HISS gives a-InGaZnO4:F_i (site of a threefold-coordinated fluoride anion at charge -1, F bound to Ga at 1.93 Å and Zn at 2.01 and 2.29 Å, E_F at the bottom of the conduction band, with respect to ½F2) (remark: a learned potential made the glass; not checked against measurements; one site in one model) an energy of formation for charge state -1 of -4.19 eV.
rev-vdW-DF2 predicts that Mo(C5H7O2)2 adsorbed on the (110) facet of Mo (acac: acetylacetonate) (remark: this method missed its lab check) has a ΔE_form (ref. Mo(s), CH4(g), H2O(g), H2(g)) of 5.39 eV.
RPBE//rev-vdW-DF2 gives CCHCHC(C)CCHO on the (0001) surface of ruthenium (remark: the same calculation in rev-vdW-DF2 missed its lab check) a formation energy referenced to gas-phase CH4, H2O and H2 of 10.17 eV.